Computed values

orthorhombic KLaHf2O6 in Pmm2
functional: MACE-MPA-0 (machine-learned potential)
shear modulus (Hill average): 78.36 GPa
Young's modulus (Hill average): 199.1 GPa
Poisson's ratio (Hill average): 0.270
longitudinal speed of sound in a polycrystal: 5.793 km/s
transverse speed of sound in a polycrystal: 3.250 km/s
elastic Debye temperature: 445.5 K